According to r2SCAN, cubic tungsten sulfide (WS3) (space group Pm-3m, no. 221) (under biaxial strain of +1.2% in the (111) plane) has an a-axis length of 4.682 Å, a theoretical density of 4.533 g/cm^3, an average nearest-neighbor distance of 2.341 Å, a smallest first-neighbour distance of tungsten of 2.341 Å, a first-shell W bond distance (max.) of 2.341 Å and a lattice strain Δd/d_0 of the (111) planes of -1.423 %.